a-In-Ga-O (cation ratio In:Ga = 3:1), In atom (neighbours O at 2.05, 2.11, 2.11, 2.12 and 2.47 Å; nearest metal Ga at 3.35 Å; 2.91 Å from the defect) at interstitial H (charge +1; as a hydroxyl; nearest metals Ga at 2.4 Å, In at 2.6 Å, In at 2.7 Å, In at 2.9 Å and In at 3.1 Å) by HSE06 on r2SCAN geometries (remark: such values missed their lab check, which had only other elements; a learned potential made the glass) -> indium-115 quadrupolar coupling C_Q 242 MHz, quadrupole asymmetry parameter η 0.70
orthorhombic zirconium disilicide [Cmcm], interstitial Ar (Arᵢ) diffusion, stable configuration: substitutional Ar on the Si sublattice plus the ejected Si atom by r2SCAN (remark: not checked against measurements; the small cell strains the saddle, raising its energy; reaching this path from the most stable site may cost more) -> classical energy barrier to three-dimensional migration (no ZPE) 3.75 eV, ZPE-corrected migration barrier for 3D diffusion 3.74 eV
Ga diffusion along the (10-11)[1-210] symmetric tilt grain boundary in hcp Ru by PBEsol (remark: the same calculation in r2SCAN missed its lab check) -> segregation energy relative to the most stable site in bulk Ru (negative = favourable) -0.60 eV
molecular O₂ at an interstitial site in a-Ga-Zn-O (Ga:Zn atomic ratio 2:1), void-adjacent site where it sits as triplet O₂ in charge state 0, neither O bonded to a metal, EF at the CBM, relative to O₂ gas by HSE06 (remark: a learned potential made the glass; not checked against measurements, and a related check on crystals missed; without dispersion; one site in one model) -> energy required to form the defect in charge state 0 0.81 eV, energy required to form the defect in charge state -1 -0.07 eV, energy required to form the defect in charge state -2 -1.29 eV
dissociation of adsorbed Al(CH₃CH(CH₂)CH₃)(Me-amd) into Al(CH₃CH(CH₂)CH₃)* and Me-amd* on Al/Ru-terminated RuAl(110), Me-amd: N,N'-dimethylacetamidinate by r2SCAN+rVV10//rev-vdW-DF2 (remark: the same calculation in rev-vdW-DF2 missed its lab check; the slab's lower magnetic state isn't used) -> activation barrier relative to the adsorbed reactant 0.25 eV
a-In-Zn-O (cation ratio In:Zn = 5:1), O atom (bonded to 3 In; 3.46 Å from the defect) at an O vacancy (charge +2; the missing O was bonded to 3 In; nearest metals In at 2.3 Å, In at 2.5 Å, In at 3.0 Å, In at 3.6 Å and In at 3.7 Å) by HSE06 on r2SCAN geometries (remark: such values missed their lab check; a learned potential made the glass; includes a lasting rearrangement of the glass) -> ¹⁷O QCC (C_Q) -4.22 MHz
cubic yttrium(III) oxide, O–O defect pair (Oᵢ–Oᵢ), charge -1, spin 1/2, about C1 symmetry, nucleus: Y with 7 O at 2.26 to 2.36 Å, 2.26 Å from the atom with the most spin by DD-PBE0 on HSE06 geometries (remark: this charge is never the stable one; the isotropic part lacks core polarization) -> isotropic part of the ⁸⁹Y hyperfine tensor 8.96 MHz, Y-89 axial HFCC b (A∥ = a_iso + 2b) -0.47 MHz
reaction H2* → 2 H* on Si-terminated Mo3Si(110) precovered with 17.7 H per nm², lateral cell area: 1.35 nm² by RPBE//rev-vdW-DF2 (remark: an adsorbed state may be short-lived; the layer rearranges into a higher form than its reference, and a lower one may exist; the search may have missed a lower arrangement of the layer) -> activation barrier relative to the adsorbed reactant 0.57 eV